1. SmRh4B4 [P42/nmc]: DFT (r2SCAN) vibrational Helmholtz energy A_vib at 50 K 53 meV/atom, vibrational Helmholtz energy A_vib at 100 K 51 meV/atom, vibrational Helmholtz energy A_vib at 200 K 38 meV/atom, vibrational Helmholtz energy A_vib at 298 K 17 meV/atom, vibrational Helmholtz energy A_vib at 600 K -87 meV/atom, vibrational Helmholtz energy A_vib at 1000 K -281 meV/atom